First-principles data

Q: What does HISS give for interstitial O in amorphous InGaZnO4 (at a site where it rests at charge 0 as a peroxide ion, with O bonded to Zn at 1.97 Å, Zn at 2.02 Å, In at 2.52 Å, and O bonded to Ga at 1.92 Å, In at 2.23 Å) (remark: a learned potential made the glass; not checked against measurements, and a related check on crystals missed; one site in one model)?
A: The (0/2-) defect level below the bottom of the conduction band is 1.23 eV and the (0/2-) defect level above the top of the valence band is 2.20 eV.